InGaZnO4 (amorphous, low density, 4.75 g/cm³), Ga atom (with a share of the trapped electrons; neighbours O at 1.87, 1.88 and 1.89 Å; nearest metal In at 2.70 Å; 1.62 Å from the defect) at an O vacancy (charge 0; the missing O was bonded to 2 In and 1 Ga; nearest metals Ga at 1.6 Å, In at 1.8 Å, In at 2.4 Å, Ga at 3.4 Å and In at 3.6 Å) by HSE06 on r2SCAN geometries (remark: such values missed their lab check; a learned potential made the glass) => ⁷¹Ga quadrupolar coupling constant C_Q 10.4 MHz, ηQ 0.48